DFT results

We ran PBE on Ru3Pt [Imm2] and found that its density of states within about 0.2 eV of the Fermi level is 1.051 states/eV per atom and its mean Fermi velocity is 4.003 10⁵ m/s. We ran LDA (VWN) on TaNb3N4 [Cmmm] and found that its density of states within about 0.2 eV of the Fermi level is 0.467 states/eV per atom. We ran GFN1-xTB (tight binding) on SiGe [Iba2] and found that its density of states within about 0.2 eV of the Fermi level is 0.062 states/eV per atom. We ran PBEsol on CdHgS2 [P4/mmm] and found that its density of states within about 0.2 eV of the Fermi level is 0.266 states/eV per atom and its mean Fermi velocity is 5.495 10⁵ m/s. When KGaBr3 [R3c] is calculated with PBE, the density of states within about 0.2 eV of the Fermi level is 0.205 states/eV per atom. We ran LDA on ZrTaCSi [R3m] and found that its density of states within about 0.2 eV of the Fermi level is 0.646 states/eV per atom and its mean Fermi velocity is 4.018 10⁵ m/s. We ran PBEsol on RuCoAl2 [P4/mmm] ([110], [001] shear strain component = +2.25%) and found that its density of states within about 0.2 eV of the Fermi level is 0.587 states/eV per atom, its mean Fermi velocity is 3.829 10⁵ m/s, its energy relative to the unstrained cell is 2.566 meV/atom and its shear stress is 2.987 GPa. We ran WC on Pt2Pd2GeSi3 [Pm] and found that its density of states within about 0.2 eV of the Fermi level is 0.278 states/eV per atom. We ran PBEsol on Co2PGe [P-6m2] and found that its density of states within about 0.2 eV of the Fermi level is 0.575 states/eV per atom and its mean Fermi velocity is 5.151 10⁵ m/s. We ran PBEsol on theta-CuGa2 (-1.5% (001) biaxial strain) and found that its density of states within about 0.2 eV of the Fermi level is 0.256 states/eV per atom, its mean Fermi velocity is 10.95 10⁵ m/s, its energy relative to the unstrained cell is 3.708 meV/atom and its mean in-plane stress, positive in tension is -2.542 GPa. We ran r²SCAN on Co3Ni3Cd2C2 [Pmmm] and found that its density of states within about 0.2 eV of the Fermi level is 0.628 states/eV per atom. We ran PBE+D2 on GaNbSe4 [P2/m] (+1.6% (100) biaxial strain) and found that its density of states within about 0.2 eV of the Fermi level is 0.355 states/eV per atom.